Simulation summary

Crystal	Space group	Case	observed	Theory	Calculated band gap [eV]
(010)-oriented FeAsSe surface	P2$_{1}$/c, No. 14	14.5 Å film	bulk FeAsSe (arsenopyrite type, P21/c): band gap = 0.6 eV (ceramic, thermal gap, from resistivity at 600-900 K, resistivity vs temperature)	HSE	0.36
CaZn$_{3}$In	Fmm2, No. 42	-	-	r²SCAN	0.00